First-principles data

MgHf₂ZrN (P4/mmm) was studied in r2SCAN, where its magnitude of the Hf quadrupole coupling constant equals 3147 MHz, its position of the highest-frequency peak in the hafnium NQR spectrum equals 673 MHz, its electric field gradient (EFG) Vzz at zirconium nuclei equals -11.6 ×10²¹ V/m², its EFG asymmetry parameter η at the Zr site equals 0.00, its magnitude of the Zr quadrupole coupling constant equals 49.4 MHz and its position of the highest-frequency peak in the zirconium NQR spectrum equals 14.8 MHz.
Within r2SCAN, MgHf₂Au₆ (C2/m) is found to have a magnitude of the Hf quadrupole coupling constant of 487 MHz and a position of the highest-frequency peak in the hafnium NQR spectrum of 97.7 MHz.
Nb₆RuPd (I4/mmm) was studied in r2SCAN, where its magnitude of the Pd quadrupole coupling constant equals 119 MHz and its position of the highest-frequency peak in the palladium NQR spectrum equals 35.7 MHz.
Sc₃RuIn₃Sn₂ (P6̄2m) was studied in r2SCAN, where its magnitude of the Ru quadrupole coupling constant equals 44.3 MHz, its position of the highest-frequency peak in the ruthenium NQR spectrum equals 13.3 MHz, its electric field gradient (EFG) Vzz at indium nuclei equals -16.6 ×10²¹ V/m², its EFG asymmetry parameter η at the In site equals 0.16, its magnitude of the In quadrupole coupling constant equals 310 MHz and its position of the highest-frequency peak in the indium NQR spectrum equals 51.5 MHz.
V2MnGa (Immm) was studied in r2SCAN, where its magnitude of the Mn quadrupole coupling constant equals 42.7 MHz, its position of the highest-frequency peak in the manganese NQR spectrum equals 12.8 MHz, its electric field gradient (EFG) Vzz at gallium nuclei equals 3.70 ×10²¹ V/m², its EFG asymmetry parameter η at the Ga site equals 0.63, its magnitude of the Ga quadrupole coupling constant equals 15.3 MHz and its position of the highest-frequency peak in the gallium NQR spectrum equals 8.12 MHz.
Within r2SCAN, SrVTeO₆ (P312) is found to have a magnitude of the O quadrupole coupling constant of 5.33 MHz and a position of the highest-frequency peak in the oxygen NQR spectrum of 1.55 MHz.
Within r2SCAN, ScNb(PO₄)₂(SO₄) (Cc) is found to have a magnitude of the Nb quadrupole coupling constant of 62.4 MHz, a position of the highest-frequency peak in the niobium NQR spectrum of 10.2 MHz, an electric field gradient (EFG) Vzz at sulfur nuclei of -2.45 ×10²¹ V/m², an EFG asymmetry parameter η at the S site of 0.49, a magnitude of the S quadrupole coupling constant of 4.11 MHz and a position of the highest-frequency peak in the sulfur NQR spectrum of 2.14 MHz.
ScRuRhIn (Pmmm) was studied in r2SCAN, where its magnitude of the Ru quadrupole coupling constant equals 41.0 MHz, its position of the highest-frequency peak in the ruthenium NQR spectrum equals 11.8 MHz, its electric field gradient (EFG) Vzz at rhodium nuclei equals -5.74 ×10²¹ V/m², its EFG asymmetry parameter η at the Rh site equals 0.10, its electric field gradient (EFG) Vzz at indium nuclei equals -5.93 ×10²¹ V/m² and its EFG asymmetry parameter η at the In site equals 0.78.
NbAuAl (P6̄m2) was studied in r2SCAN, where its magnitude of the Al quadrupole coupling constant equals 7.58 MHz and its position of the highest-frequency peak in the aluminum NQR spectrum equals 2.27 MHz.
Within r²SCAN+rVV10, PrSCl (P2₁/c) is found to have a magnitude of the Cl quadrupole coupling constant of 8.99 MHz and a position of the highest-frequency peak in the chlorine NQR spectrum of 4.93 MHz.
Within r2SCAN, Zr6CuAl (I4/mmm) is found to have a magnitude of the Al quadrupole coupling constant of 3.54 MHz and a position of the highest-frequency peak in the aluminum NQR spectrum of 1.06 MHz.
VBrCl₃ (P2₁/m) was studied in r²SCAN+U+rVV10, where its magnitude of the Br quadrupole coupling constant equals 164 MHz and its position of the highest-frequency peak in the bromine NQR spectrum equals 88.6 MHz.